Calculated properties

CoAl [P2$_1$3] by DFT (LDA) -> density of states N(E) averaged over approximately E$_F$ ± 0.2 eV 0.782 states/eV per atom
CsLiSe [P4/nmm] by DFT (PBEsol) -> low-frequency dielectric constant 9.1
HfPb$_2$GeO$_8$ [Cmm2] by DFT (PBEsol) -> θ$_D$ from the mean sound velocity 422.5 K
Ca$_2$MgN$_2$ [C2/m], (001)-plane biaxial strain: +1%, cell clamped out of plane by DFT (LDA) -> strain energy 1.921 meV/atom, ⟨σ$_∥$⟩ (tension positive) 1.800 GPa